First-principles data

- hydroxylated (-111) face of monoclinic-phase HfO<sub>2</sub> bearing 2.3 terminal and 2.3 bridging OH groups per square nanometer, surface O atom (bonded to Hf, and to Hf of the adsorbate; 0.1 Å above the adsorbate-free surface's top heavy atom) beside reacted Hf(NEt2)4 (turned into C16H41HfN4 (with H from the slab, on O)), adsorbed at an areal density of 0.57/nm²: r2SCAN+rVV10 (remark: other products may be lower) O–Hf bond length 1.94 Å, O–Hf(ads) bond length 2.01 Å